Calculated properties

α-cristobalite SiO₂(101) slab with 4.9 single Si–OH groups per square nanometer of surface, reaction O-Si(NMe2)3* + NH3 → O-Si(NH2)(NMe2)2* + HNMe2 (co-reactant's ligand exchange; following O-H* + Si(NMe2)4 → O-Si(NMe2)3* + HNMe2; the grafted Si is bonded to one O of the surface), computational cell spanning 1.63 nm^2 | transition-state theory on HSE06-D3(BJ)//r2SCAN+rVV10 with a ωB97M-V cluster correction (remark: r2SCAN+rVV10 missed its lab check on barriers; a higher saddle may lie on the way) | log10 of the gas-surface reaction rate per available site (s⁻¹) at a reactant partial pressure of 1 Torr and 100 °C: -13.4 | log10 of the gas-surface reaction rate per available site (s⁻¹) at a reactant partial pressure of 1 Torr and 200 °C: -10.5 | log10 of the gas-surface reaction rate per available site (s⁻¹) at a reactant partial pressure of 1 Torr and 300 °C: -8.6 | log10 of the gas-surface reaction rate per available site (s⁻¹) at a reactant partial pressure of 1 Torr and 400 °C: -7.2 | log10 of the rate constant (s⁻¹) for reaction from the adsorbed state at 100 °C: -10.7 | log10 of the rate constant (s⁻¹) for reaction from the adsorbed state at 200 °C: -6.3